DFT results

At the GGA-PBEsol level, Ga$_3$N$_2$P in No. 156 shows a formation energy of -0.32 eV per atom.
According to r2SCAN meta-GGA, Sc$_4$InGaN$_6$ in No. 6 has a formation energy of -1.43 eV per atom.
At the AM05 level, CrMoCN in No. 160 (remark: doubtful: it includes the strain energy of another functional's geometry) shows a formation energy of -0.24 eV per atom.
According to GGA-PBE, ZrSi$_3$O$_8$ in No. 10 has a formation energy of -2.65 eV per atom.
According to GGA-PBEsol, Sc$_5$GaN$_6$ in No. 12 has a formation energy of -1.74 eV per atom.
According to PBE+D3(BJ), Al$_8$P$_5$As$_3$ in No. 6 has a formation energy of -0.52 eV per atom.
At the r2SCAN meta-GGA level, Ti$_2$GaSeS$_2$ in No. 5 (remark: doubtful: it includes the strain energy of another functional's geometry) shows a formation energy of -0.89 eV per atom.
According to PW91, Ba$_2$TeO$_5$ in No. 15 (remark: doubtful: it includes the strain energy of another functional's geometry) has a formation energy of -2.08 eV per atom.
At the PBE+U level, EuAu$_2$Al$_{10}$ in No. 63 shows a formation energy of -0.20 eV per atom.
According to PBE+D3, In$_4$Al$_2$Sb$_3$As$_3$ in No. 25 has a formation energy of -0.20 eV per atom.
According to GGA-PBE, In$_2$PN in No. 115 has a formation energy of 0.08 eV per atom.
According to GGA-PBEsol, SnSi$_5$Ge$_6$ in No. 8 has a formation energy of 0.05 eV per atom.
According to PBE+D3(BJ), Cd$_2$SeTe in No. 156 has a formation energy of -0.34 eV per atom.
At the SevenNet-0 (machine-learned potential) level, PdGe$_2$ in No. 140 shows a formation energy of -0.24 eV per atom.
At the GGA-PBEsol level, InB$_3$N$_2$As$_2$ in No. 160 shows a formation energy of 0.01 eV per atom.
According to r2SCAN meta-GGA, TaMoIr2 in P4/mmm (remark: doubtful: it includes the strain energy of another functional's geometry) has a formation energy of -0.48 eV per atom.
According to GGA-PBEsol, AlBN$_2$ in No. 12 (remark: doubtful: it includes the strain energy of another functional's geometry) has a formation energy of -0.88 eV per atom.
According to PBE+U, K$_2$CaFeF$_7$ in No. 74 has a formation energy of -3.29 eV per atom.
According to GGA-PBE, TaSiC$_2$ in No. 186 has a formation energy of 0.07 eV per atom.
At the r2SCAN meta-GGA level, SnGeO$_4$ in No. 109 (remark: doubtful: it includes the strain energy of another functional's geometry) shows a formation energy of -1.82 eV per atom.
At the DFT-LDA level, Sc$_3$InAl$_2$N$_6$ in No. 38 (remark: doubtful: it includes the strain energy of another functional's geometry) shows a formation energy of -1.53 eV per atom.
At the GGA-PBE level, MgHg$_4$S$_5$ in No. 160 shows a formation energy of -0.37 eV per atom.
At the GGA-PBE level, Ti5C2N3 in I4/mmm shows a formation energy of -1.46 eV per atom.
According to LAK, In$_4$NPAs$_2$ in No. 160 (remark: doubtful: it includes the strain energy of another functional's geometry) has a formation energy of -0.21 eV per atom.
At the AM05 level, ordered GaTe0.25Se0.25S0.5 in Amm2, no. 38 (remark: doubtful: it includes the strain energy of another functional's geometry) shows a formation energy of -0.34 eV per atom.
According to PET-OMat-S (machine-learned potential), Ag2SeTe in R-3m has a formation energy of -0.02 eV per atom.
According to GGA-PBEsol, CoFe in No. 166 has a formation energy of 0.07 eV per atom.
At the PBE+U level, BaNi$_2$Al$_2$O$_7$ in No. 2 shows a formation energy of -2.32 eV per atom.
At the GGA-PBEsol level, Cs$_3$CdCl$_5$ in No. 140 shows a formation energy of -1.74 eV per atom.
At the DFT-LDA level, Nb$_5$P$_6$ in No. 193 shows a formation energy of -0.75 eV per atom.
At the MACE-MPA-0 (machine-learned potential) level, Na$_2$ZrWCl$_6$ in No. 164 (remark: doubtful: it relaxed to a cell whose proportions differ from the given one's by over 8%) shows a formation energy of -1.17 eV per atom.
At the GGA-PBEsol level, hexagonal K$_3$Sb shows a formation energy of -0.41 eV per atom. Experimentally, it has a formation enthalpy of -188 kJ/mol (hexagonal DO18, 298 K).